Within HSE06 hybrid DFT, OsCdK₂O₆ [#225] is found to have a theoretical energy band gap of 2.4 eV.
SnMgCa₃Te₅ [#44] was studied in r2SCAN+rVV10, where its theoretical energy band gap equals 1.3 eV.
TiCu₂PbS₄ [#152] was studied in HSE06 hybrid DFT, where its theoretical energy band gap equals 2.3 eV.
BeBaSiO₂F₄ [#2] was studied in HSE06 hybrid DFT, where its theoretical energy band gap equals 7.6 eV.
PtNaAsS₂ [#4] was studied in rev-vdW-DF2, where its theoretical energy band gap equals 1.5 eV.
AlIn₂BAs₄ [#82] was studied in HSE06 hybrid DFT, where its theoretical energy band gap equals 1.4 eV.
Within HSE06 hybrid DFT, IrBiSe [#198] is found to have a theoretical energy band gap of 1.2 eV.
Ga₇AgGd₈O₂₄ [#11] was studied in HSE06 hybrid DFT, where its theoretical energy band gap equals 1.0 eV.
TiPbO₄ [#15] was studied in HSE06 hybrid DFT, where its theoretical energy band gap equals 2.8 eV.
Within HSE06 hybrid DFT, InAl2As3 [Cmc21] is found to have a theoretical energy band gap of 2.0 eV.
WSr₃O₆ [#14] was studied in r2SCANh, where its theoretical energy band gap equals 4.4 eV.
Within HSE06 hybrid DFT, CsLa2PS2 [P-3m1] is found to have a theoretical energy band gap of 1.7 eV.
SrRb₂XeO₆ [#225] was studied in HSE06 hybrid DFT, where its theoretical energy band gap equals 3.8 eV.
Within HSE06 with spin-orbit coupling, GaAl3Sb2As2 [C2] is found to have a theoretical energy band gap of 1.6 eV.
Within r2SCAN meta-GGA, ZnMnRbAs₂ [#62] is found to have a theoretical energy band gap of 0.0 eV.
Cu₃La₄LiO₄Se₄ [#111] was studied in HSE06 hybrid DFT, where its theoretical energy band gap equals 3.0 eV.